r2SCANh run on two-layer pseudowollastonite (CaSiO3) finished: net magnetic moment μ = 0.00 μ_B/atom
r2SCAN+rVV10 run on Sn2Al2O7 (C2/c) finished: net magnetic moment μ = 0.00 μ_B/atom
r2SCAN run on CuNd3O (Cmcm) (remark: 4f moments left out) finished: net magnetic moment μ = 0.05 μ_B/atom
r2SCAN+rVV10 run on SnIn2Te (I-42d) finished: net magnetic moment μ = 0.00 μ_B/atom
r2SCAN run on HgSnS3 (P21/m) finished: net magnetic moment μ = 0.00 μ_B/atom
r2SCAN+rVV10 run on GaCdAgTe3 (Cm) finished: net magnetic moment μ = 0.00 μ_B/atom
PBEsol run on Y4SbSe3 (I4/mmm) finished: net magnetic moment μ = 0.00 μ_B/atom
r2SCAN run on monoclinic FeAsO4 finished: net magnetic moment μ = 0.00 μ_B/atom